Calculated properties

| Crystal | Symmetry | Case | Theory | Remark | Result |
|---|---|---|---|---|---|
| LaYRu2Zn | Imm2, No. 44 | point defect Ru(La)^{×}, 30-atom cell | r²SCAN+SOC | - | density of states within about 0.4 eV of the Fermi energy 0.701 states/eV per atom |
| Co3Si | P63/mmc | Sb substituting for Si, 1 in 6 | r²SCAN | - | density of states within about 0.4 eV of the Fermi energy 1.090 states/eV per atom |
| Zr3Co2Ga4 | C2/m | (010) surface, 8.1 Å film | r²SCAN+rVV10 | - | work function φ 4.29 eV |
| Sc2Pt4AlSi3 | P-4m2 | Ge substituting for Si (8-fold site), 1 in 12 | optB88-vdW | - | density of states within about 0.4 eV of the Fermi energy 0.538 states/eV per atom |
| Ga4Al2AsSb5 | P3m1 | - | vdW-DF-cx | - | calculated HOMO-LUMO energy gap ΔEHL 0.000 eV |
| ordered Mg0.25Cd0.25Zn0.5Te0.25Se0.75 | Pm, No. 6 | - | r²SCAN | - | conduction-band effective mass 0.13 mₑ |
| Rb3O4F | I4/mmm, No. 139 | (100) face, 10.1 Å film | PBEsol | - | density of states within about 0.2 eV of the Fermi energy 1.520 states/eV per atom |
| TiSi3C4 | Amm2 | Hf substituting for Ti, 1 in 6 | HSE06 | doubtful: the cell isn't fully relaxed | calculated widest DOS gap near the Fermi level EF 2.296 eV; calculated HOMO-LUMO energy gap ΔEHL 2.296 eV |
| TaTi5O12 | C2/m, No. 12 | point defect V(Ti)^{×} (site 1 of 3), 36-atom cell | r²SCAN | - | density of states within about 0.4 eV of the Fermi energy 0.390 states/eV per atom |
| ZrFe2Si | Fm-3m, No. 225 | point defect Bi(Si), 1 in 8 | r²SCAN+rVV10 | doubtful: the moment doesn't fit the electron count, so bands are partly filled on this k-mesh | total spin magnetic moment of the cell 31.68 Bohr magnetons; maximum spin magnetic moment on a single atom 2.412 Bohr magnetons |
| MgSc2MoO6 | R3, No. 146 | point defect O(i)^{×}, 40-atom cell, from the pure elements | PBEsol | - | energy of formation -1.33 eV |
| CsH | P-6m2, No. 187 | - | r²SCAN | - | cell length a 4.313 angstrom; unit cell dimension c 3.935 angstrom |
| arsenopyrite-type FeAsSe | - | - | PBEsol | - | volume 15.4 A^3/atom |
| Cd4ZnSeTe4 | R3m | (11-20) surface, 4.5 Å film | HSE06 | - | valence band maximum below the vacuum level 5.97 eV |
| La2Pd2Sn | P4/mbm, No. 127 | - | MS0 | - | density of states within about 0.2 eV of the Fermi energy 0.625 states/eV per atom |
| SrAu4ZnIn | I-4m2, No. 119 | point defect V(In)^{×}, 28-atom cell, from the pure elements | r²SCAN+D4 | - | energy of formation 1.06 eV |
| CoPS | Pca21, No. 29 | - | PBEsol | - | calculated smallest direct gap 1.512 eV |
| Zr4ZnGa | P4/mcc, No. 124 | (101) face, 8.2 Å film | HSE06 | - | calculated electronic band gap 0.00 eV |
| MgLa3Y2 | P4/mmm, No. 123 | - | PBEsol | - | incompressibility 34 GPa |
| ScAgSnS4 | Imma | Ge substituting for Sn, 1 in 4 | HSE06 | - | calculated HOMO-LUMO energy gap ΔEHL 0.770 eV |
| SbAs3Te6 | P21/m, No. 11 | point defect Si(Sb), 1 in 4 | HSE06+D3(BJ) | doubtful: it includes the strain energy of another functional's geometry | substitutional energy 0.81 eV |
| HfZrCoSi2 | C2/m, No. 12 | - | MACE-MPA-0 (machine-learned potential) | - | volume 15.7 A^3/atom |
| ordered ScSe0.75S0.25 | Cmmm, No. 65 | point defect Cl(Se) (site 2 of 2), 1 in 12 | r²SCAN | - | cell length a 7.666 angstrom; b 10.80 angstrom; unit cell dimension c 3.800 angstrom; average distance from the dopant site to its 6 nearest neighbors 2.787 angstrom; atomic volume change ΔΩ/Ω0 -0.292 % |
| Hf2CSb | R-3m, No. 166 | point defect P(C), 1 in 7 | PBEsol | - | density of states within about 0.4 eV of the Fermi energy 0.551 states/eV per atom |
| Cd4Zn3S6Se | R3m, No. 160 | point defect Se(S)^{×} (site 1 of 6), 42-atom cell, from the pure elements | HSE06 | doubtful: it includes the strain energy of another functional's geometry | energy of formation 0.20 eV |
| ordered BiSbSTe1.5Se0.5 | Cm, No. 8 | - | SCAN | - | hole conductivity effective mass (directional harmonic mean) 0.252 mₑ |
| MnPt7 | I4/mmm, No. 139 | point defect Mg(Mn), 1 in 4 | r²SCAN | - | density of states within about 0.4 eV of the Fermi energy 0.981 states/eV per atom; spin polarisation near the Fermi level -0.76 %; maximum spin magnetic moment on a single atom 4.287 Bohr magnetons |
| MnPtNi2N | P4/mmm, No. 123 | point defect Fe(Mn), 1 in 8 | HISS | - | total spin magnetic moment of the cell 7.775 Bohr magnetons; maximum spin magnetic moment on a single atom 3.720 Bohr magnetons |
| La4YGa5 | P4/mmm, No. 123 | (101) face, 3.6 Å film | PET-OMat-S (machine-learned potential) | - | surface energy σ 0.93 J m⁻² |
| NiCu4Al5 | P4/mmm, No. 123 | (101) face, 5.8 Å film | r²SCAN | - | surface energy σ 1.70 J m⁻² |
| NbW3Mo8 | Cmmm, No. 65 | - | vdW-DF | - | calculated electronic band gap 0.00 eV |
| ZnTiN2 | Pna21, No. 33 | (010) face, 16.2 Å film | r²SCAN | - | valence band maximum below the vacuum level 4.61 eV |